DFT results

Compound  System  Theory  Remark  Result
cyclo[CH2CH2CH2CH2CH2CH] adsorbed on Ir(211)  -  rev-vdW-DF2  this method missed its lab check  reaction energy of formation from gaseous CH$_4$ and gaseous H$_2$ 3.11 eV
glassy InGaZnO$_4$  Zn atom (neighbours O at 1.98, 2.12, 2.14 and 2.20 Å; H at 1.64 Å; nearest metal Zn at 2.69 Å; 1.64 Å from the defect) at an O vacancy holding one H (charge -1; as H on metal; the missing O was bonded to 1 In, 1 Ga and 2 Zn; nearest metals Zn at 1.9 Å, Zn at 2.1 Å, In at 2.7 Å, Ga at 2.7 Å and Zn at 3.1 Å)  r²SCAN ΔSCF  not checked against measurements; a learned potential made the glass; metals trap two of the electrons, and in HSE06 such forms are almost never as stable as charge +1; without the cell's charged background, about 0.2 eV higher per unit of positive charge  Zn 2p core-level binding energy shift relative to the Zn average in the defect-free film 0.02 eV
Si(110) at 1 ML H coverage (one H on every top-layer Si)  reaction Si-H* + MoO2Cl2 → Si-(MoO2Cl2·H)*, A = 1.25 nm² per cell  HSE06-D3(BJ)//r²SCAN+rVV10  r2SCAN+rVV10 missed its lab check on barriers  activation barrier from the adsorbed state 0.80 eV; ΔE$_{TS}$ (vs. separated reactants) 0.30 eV
fluorine substituted on the oxygen site at the 180° domain wall on (010) in ferroelectric Pca2_1 HfO$_2$  tetragonal mode in antiphase across the wall, in-register polar layers (Pbca-like), +1 charge state, defect position (0.25, 0.75, 0.25) in nonpolar parent cell units, O site of coordination number 3, one defect every 53 Å² of wall, wall motion via oxygen crossing the cation layer  PBEsol on r²SCAN+rVV10 geometries  not checked against measurements; uncorrected for its images' field, which can attract the wall  energy barrier for the domain wall to step through the defect in the easier direction 0.840 eV; domain-wall step barrier through the defect, harder direction 0.901 eV; ΔE$_{barrier}$ for the DW to pass the defect, overall, easier direction 0.921 eV; ΔE$_{barrier}$ for the DW to pass the defect, overall, harder direction 0.922 eV